C₁₆H₁₂N₄O₄Zn (C2/c, monoclinic) | r2SCAN+rVV10 shifted to the HSE06 gap | refractive index at 589 nm (at 15° from c) 1.63 | refractive index at 589 nm (along b) 1.84 | refractive index at 589 nm (at 19° from a) 1.95
C₁₃H₁₉NO₃ (P1̄, triclinic) | r2SCAN+rVV10 shifted to the HSE06 gap | refractive index at 589 nm (at 16° from c) 1.56 | refractive index at 589 nm (at 28° from a) 1.83 | refractive index at 589 nm (nearly perpendicular to the ac plane) 1.93
K₂NaAgSe₂ (Ibam, orthorhombic) | r2SCAN+rVV10 shifted to the HSE06 gap | refractive index at 589 nm (along a) 2.31 | refractive index at 589 nm (along b) 2.31 | refractive index at 589 nm (along c) 2.35
Rb₄KReO₆ (C2/m, monoclinic) | r2SCAN shifted to the HSE06 gap | refractive index at 589 nm (along b) 1.99 | refractive index at 589 nm (nearly perpendicular to the bc plane) 1.99 | refractive index at 589 nm (at 8° from c) 2.00
C₁₄H₁₈Cl₂N₂O₂Pd (P2₁/c, monoclinic) | r2SCAN+rVV10 shifted to the HSE06 gap | refractive index at 589 nm (at 30° from a) 1.71 | refractive index at 589 nm (along b) 1.88 | refractive index at 589 nm (at 34° from c) 2.01
C7H9Br4NTi (Aea2) | r2SCAN+rVV10 shifted to the HSE06 gap | refractive index at 589 nm (along a) 2.01 | refractive index at 589 nm (along b) 2.02 | refractive index at 589 nm (along c) 1.97
NaBiZn₂F₈ (Cmmm, orthorhombic) | r2SCAN shifted to the HSE06 gap | refractive index at 589 nm (along a) 1.60 | refractive index at 589 nm (along b) 1.58 | refractive index at 589 nm (along c) 1.61
TlPbPS₄ (Pnma, orthorhombic) | r2SCAN+rVV10 shifted to the HSE06 gap | refractive index at 589 nm (along a) 2.82 | refractive index at 589 nm (along b) 2.82 | refractive index at 589 nm (along c) 2.86
C₁₆H₁₀F₄O₂S₂ (C2/c, monoclinic) | r2SCAN+rVV10 shifted to the HSE06 gap | refractive index at 589 nm (at 25° from c) 1.65 | refractive index at 589 nm (along b) 1.86 | refractive index at 589 nm (at 46° from a) 2.29
Ra₃HgTa₂O₉ (P3̄m1, trigonal) | r2SCAN shifted to the HSE06 gap | refractive index at 589 nm (across c) 2.15 | refractive index at 589 nm (along c) 2.14
K₂HfTe₃O₁₂ (R3̄m, rhombohedral) | r2SCAN shifted to the HSE06 gap | refractive index at 589 nm (across c) 1.82 | refractive index at 589 nm (along c) 1.86
C₈H₇NdO₉ (P1̄, triclinic) | r2SCAN+rVV10 shifted to the HSE06 gap | refractive index at 589 nm (at 53° from b) 1.65 | refractive index at 589 nm (at 31° from c) 1.68 | refractive index at 589 nm (nearly perpendicular to the bc plane) 1.77
TaVSe₃ (C2/m, monoclinic) | r2SCAN+rVV10 shifted to the HSE06 gap | refractive index at 589 nm (at 39° from b) 3.31 | refractive index at 589 nm (at 52° from b) 3.41 | refractive index at 589 nm (at 25° from c) 3.47
YAgP₂S₆ (P3̄1c, trigonal) | r2SCAN+rVV10 shifted to the HSE06 gap | refractive index at 589 nm (across c) 2.62 | refractive index at 589 nm (along c) 2.35
Rb4AuHCl2 (P2/m) | r2SCAN+rVV10 shifted to the HSE06 gap | refractive index at 589 nm (nearly perpendicular to the bc plane) 1.75 | refractive index at 589 nm (at 3° from c) 1.77 | refractive index at 589 nm (along b) 1.78
LiSbBr4 (P2/m) | r2SCAN+rVV10 shifted to the HSE06 gap | refractive index at 589 nm (at 32° from c) 2.41 | refractive index at 589 nm (along b) 2.49 | refractive index at 589 nm (at 13° from a) 2.51